First-principles data

## HCOOH adsorbed on aminated monoclinic HfO2(001), with 3.8 bridging NH2 and 3.8 bridging OH per nm², coverage 0.95 per nm², reacted: split into CHO2 (on Hf) and H (on N), 1 O-H bond opened
r2SCAN+rVV10 results
remark: not checked against measurements; the surface is metastable, as it has a lower form; other products may be lower
reactive chemisorption energy, gas-phase reference (negative = exothermic): -1.85 eV